Simulation summary

Li2TaNbO6 (R3), +1% uniaxial strain along [0001]; GGA-PBE; lattice constant a 5.175 Å; lattice parameter c 14.10 Å; crystallographic density Dx 5.845 g/cm3; mean nearest-neighbour distance 1.939 Å; shortest bond length from O to its first coordination sphere 1.899 Å; d_max from O to its first coordination shell 2.312 Å